Calculated properties

ZrTaMn (space group Imma), -3% biaxial strain in the (010) plane | DFT (PBE) | largest Mn–ligand distance in the first coordination shell: 3.270 Å | strain perpendicular to the (010) plane: 2.977 %
MnS (space group Cmc2_1, orthorhombic), -1% strain applied along the [001] axis | DFT (PBEsol) | largest Mn–ligand distance in the first coordination shell: 2.329 Å | mean ε_trans: 0.418 %
Mn2Fe2N (space group Cmmm, orthorhombic), -0.75% strain applied along the [001] axis | DFT (PBEsol) | largest Mn–ligand distance in the first coordination shell: 1.937 Å | mean ε_trans: 0.175 %
Pb4MnS2Te3 (space group C2/m), +2% biaxial strain in the (001) plane | DFT (PBEsol) | largest Mn–ligand distance in the first coordination shell: 3.132 Å | strain perpendicular to the (001) plane: -1.010 %
MnFePtNi (space group Pmmm), +0.8% uniaxial strain along [100] | DFT (PBE) | largest Mn–ligand distance in the first coordination shell: 2.667 Å | mean ε_trans: -0.369 %
MnFe2Pt4Ni5 (space group Pmmm, orthorhombic), +1% strain applied along the [100] axis | DFT (PBEsol) | largest Mn–ligand distance in the first coordination shell: 2.605 Å | mean ε_trans: -0.350 %
MnFeCoNi5 (space group Pmm2), +0.5% biaxial strain in the (001) plane | DFT (PBEsol) | largest Mn–ligand distance in the first coordination shell: 2.499 Å | strain perpendicular to the (001) plane: -0.597 %
Mn2PtGa (space group Pmmm, orthorhombic), +1% strain applied along the [010] axis | DFT (PBEsol) | largest Mn–ligand distance in the first coordination shell: 2.740 Å | mean ε_trans: -0.345 %
Rb2MnTe2 (space group Ibam, orthorhombic) | DFT (PBEsol) | largest Mn–ligand distance in the first coordination shell: 2.719 Å
Mn2FeGe (space group Ama2, orthorhombic) | DFT (PBE) | largest Mn–ligand distance in the first coordination shell: 2.678 Å
BeVMn (space group Ama2, orthorhombic), (001) in-plane biaxial strain of +1.5% | DFT (PBEsol) | largest Mn–ligand distance in the first coordination shell: 2.682 Å | strain perpendicular to the (001) plane: -1.067 %
MnPd2 (space group Pnma), -1% biaxial strain in the (001) plane | DFT (PBEsol) | largest Mn–ligand distance in the first coordination shell: 2.810 Å | strain perpendicular to the (001) plane: 0.822 %
MnFeNi2 (space group Pmmm, orthorhombic) | DFT (PBE) | largest Mn–ligand distance in the first coordination shell: 2.628 Å
MnPtTe2 (space group Imm2), +1.2% biaxial strain in the (001) plane | DFT (PBEsol) | largest Mn–ligand distance in the first coordination shell: 2.820 Å | strain perpendicular to the (001) plane: -1.351 %
Mn2CoNi (space group Pmmm, orthorhombic) | DFT (PBEsol) | largest Mn–ligand distance in the first coordination shell: 2.492 Å
MnFeCoPd (space group Amm2, orthorhombic), (001) in-plane biaxial strain of +1.5% | DFT (PBE) | largest Mn–ligand distance in the first coordination shell: 3.195 Å | strain perpendicular to the (001) plane: -1.195 %
Mn2NiZnAl4 (space group Pmmm, orthorhombic), (001) in-plane biaxial strain of -3% | DFT (PBE) | largest Mn–ligand distance in the first coordination shell: 2.724 Å | strain perpendicular to the (001) plane: 5.112 %
MnI2 (space group C2/m, monoclinic), +0.8% strain applied along the [010] axis | rev-vdW-DF2 | largest Mn–ligand distance in the first coordination shell: 2.890 Å | mean ε_trans: -0.207 %
HgMnSSe (space group Cm, monoclinic), (001) in-plane biaxial strain of +3% | DFT (PBEsol) | largest Mn–ligand distance in the first coordination shell: 2.538 Å | strain perpendicular to the (001) plane: -2.801 %
MnZnS2 (space group Cm, monoclinic), (010) in-plane biaxial strain of +1.5% | DFT (PBEsol) | largest Mn–ligand distance in the first coordination shell: 2.390 Å | strain perpendicular to the (010) plane: -1.319 %
Cs2MnTe2 (space group Ibam, orthorhombic), -1.5% strain applied along the [010] axis | DFT (r2SCAN) | largest Mn–ligand distance in the first coordination shell: 2.782 Å | mean ε_trans: 0.359 %
MnFe2 (space group C2/m, monoclinic), (010) in-plane biaxial strain of -0.8% | DFT (PBEsol) | largest Mn–ligand distance in the first coordination shell: 2.457 Å | strain perpendicular to the (010) plane: 0.796 %
Mn2STe (space group P21/m), -0.8% uniaxial strain along [001] | DFT (PBE) | largest Mn–ligand distance in the first coordination shell: 2.875 Å | mean ε_trans: 0.203 %
CaMnO2 (space group C2/m, monoclinic), (001) in-plane biaxial strain of -1.6% | DFT (PBE) | largest Mn–ligand distance in the first coordination shell: 2.270 Å | strain perpendicular to the (001) plane: 1.114 %